At the AM05 level, Bi2S2Te (space group I4/mmm) shows a mean density of states in a window of roughly ±0.2 eV centred on EF of 0.392 states/eV per atom.